HSE06 ΔSCF on r²SCAN+rVV10 geometries predicts that an F atom (bonded to Ta, and to Hf of the surface; F-Ta 2.19 Å, F-surface Hf 2.10 Å) of intact adsorbed TaF5 on HfO2(-111) (monoclinic, hydroxylated, 2.3 terminal OH nm⁻² + 2.3 bridging OH nm⁻²) (adsorbed at an areal density of 0.76/nm²) (remark: its lab check passed, but had no case like this; partly dissociated, with a bond stretched by over 18%; a bond of the surface opens) has a F 1s BE (vs. E_vac of the adsorbate-free surface, one-point calibration to experiment) of 690.06 eV.